DFT results

PBE gives Ca2AuN (021) [Cmcm, no. 63] a surface energy σ of 0.70 J/m^2.